First-principles data

InSb2Te4 [R-3m, #166] by DFT (LDA) -> average volume per atom 30.6 A^3/atom